Calculated properties

- amorphous In-Zn oxide (In:Zn = 1:1), H on metal at interstitial H (charge -1): HSE06 on r2SCAN geometries (remark: such values missed their lab check, which had only other elements; a learned potential made the glass; some sites may ionize in a larger cell; some sites aren't minima in HSE06; some sites include a lasting rearrangement of the glass; most sites probably have a lower form) average absolute quadrupolar coupling constant C_Q of H-2, 9 sites bonded to 1 In and 1 Zn 0.069 MHz, average absolute quadrupolar coupling constant C_Q of H-2, 3 sites bonded to 1 In and 2 Zn 0.052 MHz, average of abs(C_Q) for hydrogen-2 over the 5 sites where it is bound to 2 Zn 0.054 MHz
- the reaction Si2Cl6* → SiCl2SiCl3* + Cl* on Si-terminated TaSi2(10-12) precovered with 5.2 I per nm², 1.53 nm² cell: RPBE//rev-vdW-DF2 (remark: the saddle has no imaginary mode on a rigid slab; the reactant is unbound in this method, so this means little) activation energy from the adsorbed reactant 2.43 eV
- reaction Rh(C2H4)2(acac)(g) + 47/4 O2(g) → Rh(s) + 9 CO2(g) + 15/2 H2O(g), acac: acetylacetonate: optB88-vdW//rev-vdW-DF2 (remark: this method missed its lab check, putting depositions too far uphill) E_elec(products) − E_elec(reactants) -49.04 eV, Gibbs reaction energy at 200 °C, all gases at 1 bar each -51.03 eV, Gibbs reaction energy at 300 °C, all gases at 1 bar each -51.49 eV, Gibbs reaction energy at 400 °C, all gases at 1 bar each -51.95 eV
- Si(100)-(2×1):Cl with one Cl per dimer atom, etch step Cl2(g) → Cl (on a further Si) + Cl (on a further Si and its neighbour Si), with the surface's Si-Si parted (the first reaction of Cl2 near the C-Si dimer bond of (*Si)2(*SiCl)CCl; C in place of the reacting Si atom), 1.18 nm² cell: r2SCAN+rVV10 ΔZPE‡ (relative to the adsorbed state) -0.01 eV, ZPE correction to the transition-state energy relative to the separated reactants 0.00 eV, zero-point vibrational energy (ZPVE) correction to the pre-reaction adsorption energy 0.01 eV, ZPE correction to the reaction energy (separated reactants → product) 0.04 eV
- (0001) surface of β-Si3N4 bearing 6.0 NH2 and 6.0 NH per square nanometer, band of the Si-N stretch of NH2 bonded to Hf and Si (one mode per cell) at the reacting site after the step N-Hf(NH2)(NEtMe)2* + NH3 → N-Hf(NH2)2(NEtMe)* + HNEtMe (earlier: Hf(NEtMe)4 binds at N-H and loses NEtMe as HNEtMe, then NH3 replaces the grafted group's NEtMe with NH2, releasing HNEtMe), 1.5 nm² cell: PBEsol (remark: not checked against measurements; the product may have lower forms; rough, from few k-points) sum of the two in-plane components of the infrared intensity per cell 2.2 km/mol
- wurtzite AlN, S substituting for N adjacent to an Al vacancy (SN–VAl), charge 0, spin 1, about Cs symmetry, nucleus: Al with 3 N at 1.86 to 1.87 Å and 1 S at 2.25 Å, 3.83 Å from the atom with the most spin, mean of 2 alike: r2SCAN on HSE06 geometries ²⁷Al quadrupolar coupling constant 8.78 MHz, local spin population from Voronoi analysis 0.011 electrons
- interstitial H in amorphous In-Ga-O with an In/Ga atomic ratio of 1/5, mean over 12 sites with 1 Ga around the site: HSE06 (remark: a learned potential made the glass; not checked against measurements; in r2SCAN it would probably ionise first at some sites) minimum one-step diffusion barrier for H hopping between metal neighbors in the -1 charge state 0.91 eV
- V_O–N complex near the a-ZrO2/a-Al2O3 interface, 0.1 Å into the amorphous Al2O3 from interface 1: TASK (remark: one site in one model; a metastable level in HSE06; the glass itself may hold the carrier; the same calculation in HSE06 missed its lab check) Et − Ev (+3/+2), a-ZrO2 0.55 eV
- α-Al2O3 [R-3c], C substituting for O adjacent to Ga substituting for Al (CO–GaAl), charge +2, atom: Al with 5 O at 1.78 to 2.02 Å and 1 C at 2.05 Å, 2.0 Å from the defect: r²SCAN ground-state Bader charge of Al 2.49 e, change in Al Bader charge relative to the perfect crystal -0.03 e
- gaseous Ba(C17H29)2(thf) (C17H29 has SMILES CC(C)(C)c1cc(C(C)(C)C)[c-](C(C)(C)C)c1), from the crystal with space group P21/c, 4 formula units per primitive cell: rev-vdW-DF2 μ 6.33 D, average Ba-O bond distance 2.781 Å, average Ba-C bond distance 3.013 Å
- monoclinic HfO2, Si substituting for Hf adjacent to an O vacancy (SiHf–VO), on the O site with 3 Hf neighbours at a mean 2.08 Å, net spin 1 μB at charge +1 and 0 μB at charge 0, in a metastable form at charge +1: DD-r2SCAN (remark: one charge is never the lowest (negative U); the host also self-traps holes; such values missed their lab check) vertical emission energy for radiative hole capture at charge state 0 2.40 eV, vertical photoionisation energy for hole release from charge state +1 5.45 eV
- non-crystalline Ga-Zn oxide of metal composition Ga:Zn = 1:1, O atom (neighbours Ga at 1.83 Å (which has 4 O), Ga at 1.93 Å (4 O), Ga at 1.97 Å (4 O); 2.11 Å from the defect) at an O vacancy (charge +2; the missing O was bonded to 2 Ga and 1 Zn; nearest metals Ga at 1.8 Å, Zn at 2.5 Å, Ga at 2.6 Å, Ga at 2.7 Å and Ga at 3.4 Å): HSE06 on r2SCAN geometries (remark: such values missed their lab check; a learned potential made the glass; includes a lasting rearrangement of the glass) ¹⁷O quadrupolar coupling constant C_Q 5.87 MHz, asymmetry ηQ of the quadrupole coupling tensor 0.21